{"compound": "Al", "space_group": "Fm-3m", "system": "cleavage through a sheet of Ni on Al sites in the (111) plane, 3.63 Ni per nm² or 1 per 4 primitive cells of the plane, neutral cell, cut between atomic planes 2.30 Å apart", "method": "r²SCAN+rVV10 on r²SCAN geometries", "remark": "not checked against measurements", "rigid ΔW_sep per Ni atom (doped minus pure crystal) [eV]": 0.48, "critical stress σc for rigid cleavage, estimated at the r²SCAN peak-stress opening [GPa]": 16.4, "relative change in peak traction compared with the pure crystal, estimated at the r2SCAN peak opening [%]": 17.3}
{"compound": "cubic Cu", "space_group": "#225", "system": "(111) cleavage with Ni replacing Cu atoms at the fracture plane, 1 Ni per 4 primitive in-plane unit cells (planar density 4.52 × 10¹⁴ cm⁻²), electrically neutral cell, fracture plane between layers initially 2.06 Å apart", "method": "PBEsol on rescaled r²SCAN geometries", "remark": "not checked against measurements", "rigid ΔW_sep per Ni atom (doped minus pure crystal) [eV]": 0.27, "critical stress σc for rigid cleavage, estimated at the r²SCAN peak-stress opening [GPa]": 25.6, "relative change in peak traction compared with the pure crystal, estimated at the r2SCAN peak opening [%]": 8.1}